Computed values

AlPd₃Pt₄ in No. 12, thallium dopant on an aluminum site (TlAl), 1 of 4 replaced / rMS-RPBEl / density of states within about 0.4 eV of the Fermi level 0.968 states/eV per atom
PPtRu (110) in No. 216, thickness t = 15.7 Å / DFT-LDA / calculated band gap 0.0 eV
AsCu₃S₄ in No. 215, boron dopant on an arsenic site (BAs), 1 of 4 replaced / r2SCAN meta-GGA / density of states within about 0.4 eV of the Fermi level 0.448 states/eV per atom
Ta2N in P-31m, Br substituting for N (site 1 of 2), 1 in 9 / rev-vdW-DF2 / density of states within about 0.4 eV of the Fermi level 0.531 states/eV per atom